## CsPt2Zn2 (I4/mmm)
r2SCAN+rVV10 results
bulk modulus B: 79 GPa

## TiTa2WP4 (Pmm2), (110) surface
r2SCAN results
E_surf: 2.27 J/m²

## ZnBeS2 (P41212)
HSE06 results
theoretical smallest valence-to-conduction band separation at the same k-point: 4.58 eV

## hexagonal antiperovskite Ba3SbN, (10-11)-oriented surface
r2SCAN+rVV10 results
remark: may be polar
E_surf: 0.65 J/m²

## Sr3Sc4Zn10 (P-6m2)
PBEsol results
theoretical VBM–CBM gap: 0.00 eV

## Sn5O6 (Cc)
HSE06 results
theoretical VBM–CBM gap: 2.60 eV

## Nb2Mo3O14 (Cm)
r2SCAN+rVV10 results
G: 52 GPa
Young's modulus: 129 GPa

## AlP (P6cc)
r2SCAN results
energy above the convex hull of competing phases: 156 meV/atom

## K2AgVSe4 (Fddd)
r2SCAN+rVV10 results
density: 4.01 g/cc
E_coh: 3.55 eV/atom

## Hf4PbO2 (P6_3/mmc)
r2SCAN results
formation enthalpy: -1.44 eV/atom

## tetragonal TlInTe2, hydrogen at an interstitial site
r2SCAN, against HSE06's band edges results
donor depth below Ec: 0.09 eV
energy of the defect's acceptor level (E_VBM = 0): 1.05 eV
deepest defect energy level (above the VBM or below the CBM, whichever is closer): 0.09 eV
formation energy of interstitial H⁺ with the Fermi level at the valence band maximum: 0.99 eV

## NaGe10MoTe8Se4 (P3m1)
r2SCAN+rVV10 results
G: 26 GPa
Young's modulus: 63 GPa

## Be2BPN4 (I-42m)
DD-r2SCANH results
DD-r2SCANH minimum direct gap minus fundamental gap: 0.00 eV

## Lu3HfV4O12 (P2_1/m)
r2SCAN+U results
remark: the magnetic order is undecided
largest site-resolved magnetic moment: 1.97 μB
magnetic polarization J: 0.27 T
E(lowest non-FM order) − E(FM): -5 meV per magnetic atom

## VIr4Be3 (Pmmn), (001)-oriented surface
r2SCAN results
E_surf: 2.72 J/m²

## MgAl2SiN4 (Pc)
r2SCAN+rVV10 results
G: 120 GPa
Young's modulus: 300 GPa